Task: estimate the r²SCAN result for Mn4AlB4 in Immm.
Answer: shear modulus 153 GPa and Young's modulus 345 GPa

Task: estimate the r²SCAN, of the electrons alone, at long wavelengths result for monoclinic ZrSn2S6 in P2_1/m.
Answer: refractive index 2.577 and birefringence 0.761

Q: What does r²SCAN+rVV10 give for orthorhombic TlVS3 in Cmc2_1?
A: The energy of formation is -0.74 eV per atom.

Q: What does r²SCAN+D4 give for AsPS3 in P1?
A: The static permittivity is 7.9.